With r²SCAN, we obtain for CMo2 [Pbcn] (ζ-Fe2N prototype, lattice axes ordered a < c < b, tensile loading along [100], transverse and shear stresses relaxed) a shortest Mo-C distance (among the unstrained crystal's neighbours, at the highest stress) of 2.11 Å and a longest Mo-C distance (among the unstrained crystal's neighbours, at the highest stress) of 2.16 Å.